compound, space group, method, remark, top zone-centre optical mode [1/cm]
Na3Li2Cu3Ti4O12, C2/m, r2SCANh, without LO-TO splitting, 762